| formula | space group | case | functional | density of states within about 0.4 eV of the Fermi level [states/eV per atom] | spin polarisation near the Fermi level [%] | largest spin moment on one atom [μB] |
|---|---|---|---|---|---|---|
| FeCo2NiPd | P-1 | P-1 order with 60% unlike pairs | DFT-r2SCAN | 0.847 | -69.84 | 2.946 |